Crystal & Space group & System & Functional & Remark & Result \\
\hline
Ti-site-substituted CaTiO3 in the perovskite structure (1 Zr per 8 f.u.) & - & stress-free, space group P1, pseudocubic axes a ≤ b ≤ c & r²SCAN+rVV10 & this method missed its lab check; the cell is polar, so this may be a frozen ferroelectric's response & soft-mode frequency ωs in the a direction 84 cm^-1; wavenumber of the soft transverse optical phonon polarised along b 87 cm^-1; soft-mode frequency along the c axis 84 cm^-1; fraction of the a-axis ionic permittivity due to the soft mode 0.14; soft-mode fraction of the ionic dielectric tensor component ε_ion,bb 0.30; soft-mode fraction of the ionic dielectric tensor component ε_ion,cc 0.26 \\
an isolated pair of neutral F and Ga atoms & - & lowest electronic state found, classical scattering by the repulsive part of the potential, by centre-of-mass energy & scalar-relativistic r²SCAN & not checked against measurements & transport cross section at 100 eV 2.49 Å²; transport cross section at 300 eV 1.46 Å²; transport cross section at 1000 eV 0.687 Å²; transport cross section at 3000 eV 0.314 Å² \\
beta-Si3N4 (0001) surface, 6.0 NH2/nm² + 6.0 NH/nm² & - & reaction Hf-N-H* + SiH2I2 → Hf-N-SiH2I* + HI (next cycle's ligand exchange; following N-H* + HfCl4 → N-HfCl3* + HCl and then N-HfCl3* + NH3 → N-HfCl2(NH2)* + HCl and then N-HfCl2(NH2)* + NH3 → N-HfCl(NH2)2* + HCl and then N-HfCl(NH2)2* + NH3 → N-Hf(NH2)3* + HCl; the grafted Hf is bonded to one N and two NH2 of the surface), 1.50 nm² cell & transition-state theory on ωB97M-V//r²SCAN+rVV10 & r2SCAN+rVV10 missed its lab check on barriers; a higher saddle may lie on the way & log k (base 10, s⁻¹) referenced to the adsorbed state, T = 100 °C -8.8; log k (base 10, s⁻¹) referenced to the adsorbed state, T = 200 °C -4.2; log k (base 10, s⁻¹) referenced to the adsorbed state, T = 300 °C -1.2; log k (base 10, s⁻¹) referenced to the adsorbed state, T = 400 °C 0.8 \\
2-atom Au nucleus on a Mo(110) substrate & - & unreacted with the surface & RPBE & the same calculation in r2SCAN+rVV10 missed its lab check; the heaped form may be barely stable, or a saddle & energy of the heaped or upright form less the flat-lying form 1.57 eV \\
Σ59 (553)[1-10] symmetric tilt grain boundary in rock-salt TaC & - & - & DFT-r2SCAN & not checked against measurements & ideal work of separation 5.24 J m⁻² \\
one Ni adatom on free-standing monolayer h-BN carrying a single Stone-Wales defect & - & - & rev-vdW-DF2 on r²SCAN+rVV10 geometries & the same calculation in r2SCAN+rVV10 missed its lab check; the atom heals the defect & energy at the penetration transition state, referenced to the free atom -0.70 eV; energy at the through-sheet saddle point with respect to an adatom on the defect-free sheet 0.41 eV \\
RuO2 & P4_2/mnm, No. 136 & H at a vacancy trap on the Ru sublattice, H next to 1 O & DFT-r2SCAN & run without spin, though r2SCAN would give the crystal moments & d_min(H-O) 0.97 Å; distance from H to the nearest occupied ideal O lattice site 0.95 Å; H displacement from the center of the nearest Ru vacancy 1.0 Å \\
clean Co(0001) & - & surface Co atom (bonded to H and 9 Co; level with the adsorbate-free surface's top heavy atom; one of 6 alike) beside reacted AsH3 (split into As (on Co) and 3 × H (on Co)), coverage 1.19 per nm² & r²SCAN+rVV10 & other products may be lower & cobalt–hydrogen bond length 1.73 Å; shortest Co–Co bond 2.40 Å; longest Co-Co bond distance 2.48 Å \\
SiO2 on Si0.75Ge0.25(110) strained to Si & - & Si atom (bonded to 2 Si at 2.35 to 2.38 Å and 1 Ge at 2.39 Å; 2.1 Å from the defect's centre; 4.8 Å into the Si0.75Ge0.25 from the interface) at a Si vacancy (charge -2; 4.5 Å into the Si0.75Ge0.25 from the interface) in a stack & r²SCAN ΔSCF on HSE06 geometries & atoms' shifts narrowly missed their lab check; one small model of the interface; the frozen core made Si's shifts 12% too large in test molecules & defect-induced shift in the Si 2p binding energy of the same atom -1.12 eV \\
clean W(110) & - & HfCl4 adsorbed on a full inhibitor layer of C6H6 (bound by C6H6 → C6H5* + ½ H2; 2.7 per nm²), 1.48 nm² cell & transition-state theory on rev-vdW-DF2//r²SCAN+rVV10 & not checked against measurements; with estimated vibrations & log10(k_des/s⁻¹) for molecular desorption at 150 °C 12.8 \\
gas-phase electron-impact dissociative ionization e + AlCl3(AsH3) → AlCl3⁺ + AsH3 + 2e & - & - & B2GP-PLYP-D3(BJ)//ωB97X-D3(BJ) & not checked against measurements & thermochemical threshold at 0 K 12.09 eV \\
sinoite (Si2ON2) & - & Ga replacing Si, in the growth that favours it most, with chemical potentials relative to the elements of -0.27 eV for Ga and -1.69 eV for Si & r²SCAN with HSE06 band edges & not checked against measurements & E_form at the VBM (q = -1) 4.16 eV; E_form (EF at midgap) 0.86 eV \\
isolated neutral Te–Lu atom pair & - & lowest electronic state found, the interaction energy over the bare nuclei's repulsion & scalar-relativistic r²SCAN & not checked against measurements & screening function Φ(R = 1.5 Å) 0.00103; screening function Φ(R = 1.6 Å) 0.000734; screening function Φ(R = 1.8 Å) 0.000310; screening function Φ(R = 2 Å) 5.7e-05; screening function Φ(R = 2.2 Å) -9e-05; screening function Φ(R = 2.4 Å) -0.000168 \\
amorphous In2O3 (a-In2O3) & - & O atom (bonded to 4 In at 2.13 to 2.41 Å), defect-free, quenched sample 4 & DFT-r2SCAN & such values missed their lab check; a learned potential made the glass & ¹⁷O quadrupolar coupling constant C_Q -1.11 MHz; electric field gradient asymmetry parameter 0.59 \\
Ru(0001), with a quarter layer of O in hcp hollows (2×2) & - & F atom (bonded to 2 Ru of the surface) of reacted SF6 (split into F3S (with no bond to the surface) and 3 × F (on Ru)), coverage 0.99 per nm² & r²SCAN+rVV10 & other products may be lower & shortest F–Ru bond length to the surface 2.12 Å; d_max(F–Ru_surf) 2.21 Å; vertical distance above the highest heavy atom of the adsorbate-free surface 0.5 Å \\
aqueous-phase Si–O bond scission by HF + H3O⁺ in the SiO2 model cluster Si(OSiH3)3-OH & - & 3 further explicit waters, etchant at 1 mol/L, its parts already together, associative path & PBE0-D3(BJ)/SMD//B3LYP-D4 & this method missed its lab check; the change with temperature is unreliable & log10 of the Eyring rate constant per bond (s⁻¹) at 80 °C and 1 M preassociated etchant -0.4 \\
gaseous HfH2F & - & name: fluorodihydridohafnium & ωB97X-D3(BJ) & a structure keeps a stray imaginary mode & r(Hf-H) (center to ligand) 1.879 Å; Hf–F interatomic distance 1.901 Å; angle subtended at Hf by F and H 119 degrees; H–Hf–H angle 121 degrees \\
gaseous Ru(C4H6)(CO)3 & - & name: (butadiene)tricarbonylruthenium & binary-encounter-Bethe (BEB) theory on Hartree-Fock orbitals with an ωB97M-V threshold & not checked against measurements; Hartree-Fock's electronic state may differ from DFT's & Maxwellian EII rate coefficient at kT_e = 2 eV 5.8e-16 m³/s; Maxwellian EII rate coefficient at kT_e = 3 eV 4.1e-15 m³/s; Maxwellian EII rate coefficient at kT_e = 5 eV 2.5e-14 m³/s; Maxwellian EII rate coefficient at kT_e = 10 eV 1.3e-13 m³/s \\
loss of H⁺ from gas-phase GaH2(NiPr2)⁺ leaving neutral GaH(NiPr2) & - & - & ωB97M-V//ωB97X-D3(BJ) & not checked against measurements & D(0 K) 9.50 eV \\
an extra Bi atom in hydrogenated amorphous silicon carbonitride (SiCN:H) with 39% H & - & charge 0, mean over cells & PBEsol on r²SCAN geometries & not checked against measurements; the glass is a bond-switching model; an electronic state is unsure & diffusion barrier for 10 Å of travel starting at the global-minimum site 2.15 eV \\
carbon at the coincidence-lattice interface of copper (111) with the (0001) face of β-phase Si3N4 & - & one solute atom per 0.50 nm², matched at 9:1 surface cells, rotated by 0°, Si3N4 strained by -0.3% and -0.3% & DFT-PBEsol & the same calculation in r2SCAN missed its lab check; an idealized interface, with no sites tried inside the Si3N4; the conductor would break within itself first; the fracture surfaces are metastable; includes a transfer of charge that parted faces wouldn't have & solute-induced change in the work of separation per solute atom in the Rice-Wang model, solute on the Si3N4 side after fracture (negative = embrittling) -0.22 eV \\
gas-phase reaction SeH(OEt) → SeH + OEt & - & - & CCSD(T)//PBE0-D3(BJ) & not checked against measurements & ΔH_diss(298 K) of the bond 217.0 kJ mol⁻¹ \\
NiSi2 & Fm-3m, No. 225 & randomly located hydrogen interstitial defects (H_i), 12.1 per 100 lattice sites & r²SCAN on PBEsol geometries & many defects may have changed form on relaxing; not fully relaxed & density of states at the Fermi level 0.23 states/(eV atom) \\
low-density non-crystalline InGaZnO4 (mass density 5.53 g/cm³) & - & O atom (of a hydroxyl; neighbours Ga at 1.86 Å (which has 4 O), Ga at 1.90 Å (4 O); H at 1.033 Å; 1.03 Å from the defect) at interstitial H (charge +1; as a hydroxyl; nearest metals Ga at 2.3 Å, Ga at 2.3 Å, Zn at 2.5 Å, In at 2.9 Å and In at 3.0 Å), 1 eV broadening, energy scale calibrated to ZnO's measured peak & LAK with a full core hole on r²SCAN geometries & such values missed their lab check; a learned potential made the glass; includes a lasting rearrangement of the glass & rising-edge energy at 0.25 Mb in the O K-edge absorption spectrum 533.97 eV; center of gravity of the O K-edge absorption from 528 to 548 eV 539.73 eV; O K-edge absorption peak energy (single peak) 540.3 eV \\
SiHCl3 adsorbed on H-terminated Si(100)-(2×1) with one H per dimer atom & - & coverage 0.85 per nm², intact & r²SCAN+rVV10 & - & adsorbate net charge from Bader analysis -0.02 e; E_vac(after adsorption) − E_vac(before adsorption) 0.19 eV \\
an isolated pair of neutral B and Bi atoms & - & lowest electronic state found, spin-unrestricted & scalar-relativistic r²SCAN & - & 2M_S at R = 1.2 Å 0.00; 2M_S at R = 1.3 Å 0.00; 2M_S at R = 1.4 Å 0.00; 2M_S at R = 1.5 Å 0.00; 2M_S at R = 1.6 Å 0.00; 2M_S at R = 1.8 Å 2 \\
RhAl & Pm-3m, No. 221 & Cu replacing Al & RPBE & not checked against measurements & defect formation energy relative to the lowest-energy Cu site at the Rh-rich limit where a native defect becomes spontaneous 0.00 eV; defect formation energy relative to the lowest-energy Cu site at the Al-rich limit where a native defect becomes spontaneous 0.76 eV; E_f − E_f,min for Cu sites at mid-range chemical potentials 0.00 eV \\
a free-standing (100) film of 6 cation layers cut from antipolar orthorhombic (Pbca) HfO2 & - & indexed on a 10.0 × 5.2 × 5.0 Å cell, with 3 H2O taken up on each face per 26 Å² cell & one-shot HSE06 on r²SCAN+rVV10 orbitals and geometries & the same calculation in r2SCAN+rVV10 missed its lab check & surface energy σ (mean of both faces, relative to the crystal and free H2O at 0 K) -0.3 J m⁻²; ΔE_ads per H2O vs. the bare slab (exothermic if negative) -1.225 eV \\
a-InGaZnO (In:Ga:Zn = 1:3:2) & - & O atom (bonded to 2 In and 1 Ga at 1.82 to 2.15 Å), defect-free, quenched sample 7 & r²SCAN with semicore states & such values missed their lab check; a learned potential made the glass & ¹⁷O quadrupolar coupling constant C_Q 4.72 MHz \\
gaseous ZnO & - & name: zinc monoxide & r²SCAN-D4//ωB97X-D3(BJ) & not checked against measurements; not a one-electron transition, so may not be a spectrum's first strong band; the neutral has a lower form & vertical IP 9.12 eV \\
the aqueous cleavage of the Si-Si bond of SiH2(OH)-SiH2OH (a cluster model of silicon) by HF & - & 3 further explicit waters, etchant at 1 mol/L, associative path & ωB97M-V/SMD//B3LYP-D4 & this method missed its lab check & relative Gibbs energy of the pre-reactive complex (25 °C, separated reactants as zero) 19.5 kJ mol⁻¹; Gibbs free energy of the first transition state (Si-F bond formation) relative to the separated reactants at 25 °C 53.2 kJ mol⁻¹; Gibbs free energy at 25 °C of adduct intermediate Int1 referenced to the infinitely separated reactants 48.3 kJ mol⁻¹; ΔG_TS2 (Si-Si breaking, T = 25 °C, relative to the free reactants) 63.4 kJ mol⁻¹; G(INT2) − G(separated reactants) at 25 °C (bond broken, new group on the center) 49.4 kJ mol⁻¹; TS3 Gibbs energy vs. free reactants (4 H transfers, 25 °C) 63.5 kJ mol⁻¹ \\
bare (0001) face of alpha-phase Al2O3 & - & etch step CH3Cl(g) → CH3 (on 1 O) + Cl (on 1 Al) (CH3Cl breaking its C-Cl bond), 1.37 nm² cell & RPBE//r²SCAN+rVV10 & not checked against measurements & reactant adsorption energy before reaction (negative means binding) -0.34 eV; E(product) − E(separated reactants) -1.02 eV \\